{"formula": "LuNi4Au", "sg": "F-43m", "case": "double counting: fixed, kelvin: 600", "xc": "PBEsol+DMFT at 600 K with a fixed double counting", "magnetic ions' share of the states at the poorer edge of the gap by DMFT, taken as 0 if there is no gap or a wide band sets it [%]": 0.0}